compound; system; method; remark; shortest bond from adsorbate N to surface Ti [Å]; largest change in Ta-N bond length on adsorption [Å]; largest change in C-N bond length on adsorption [Å]; largest change in C-H bond length on adsorption [Å]
Ta(NMe2)5 adsorbed on TiN(111), with a full layer of O in the places of the next N; molecular adsorption, coverage 0.68 nm⁻²; r2SCAN+rVV10; "partly dissociated, with a bond stretched by over 18%; an idealized termination; a bond of the surface opens"; 2.03; 0.377; 0.039; -0.011